Simulation summary

Calculations on Mg3Au4Ga (space group P4/mmm, no. 123) with DFT (r2SCAN) yield a volume-normalised absorption cross-section of a small spherical particle in water over 400–700 nm of 8.1 μm²/μm³ and a volume-normalised absorption cross-section of a small spherical particle in water over 700–1350 nm of 2.3 μm²/μm³. With r2SCAN+rVV10, we obtain for TaSeS (space group P3m1, no. 156) a volume-normalised absorption cross-section of a small spherical particle in water over 400–700 nm of 25 μm²/μm³ and a volume-normalised absorption cross-section of a small spherical particle in water over 700–1350 nm of 6.0 μm²/μm³. With DFT (r2SCAN), we obtain for Ti4ZnSbN2 (space group P-6m2, no. 187) a volume-normalised absorption cross-section of a small spherical particle in water over 400–700 nm of 17 μm²/μm³ and a volume-normalised absorption cross-section of a small spherical particle in water over 700–1350 nm of 4.9 μm²/μm³. Calculations on MgBi2 (space group Cmcm, no. 63) with r2SCAN+rVV10 yield a volume-normalised absorption cross-section of a small spherical particle in water over 400–700 nm of 14 μm²/μm³ and a volume-normalised absorption cross-section of a small spherical particle in water over 700–1350 nm of 2.4 μm²/μm³.